DFT results

| crystal | case | theory | remark | shortest F_ads–La_surf bond distance [Å] | largest Xe-F bond length change upon adsorption [Å] |
|---|---|---|---|---|---|
| XeF2 adsorbed on bare hexagonal La2O3(0001) | adsorbed without dissociation, 0.83/nm² | r2SCAN+rVV10 | at best metastable, as a reacted form is lower in r2SCAN+rVV10 | 2.63 | 0.046 |